Simulation summary

Q: What does r2SCAN+U give for BaNi2(AsO4)2 (space group R-3)?
A: The hull distance is 0.0 meV atom⁻¹ and the calculated density is 5.26 g cm⁻³.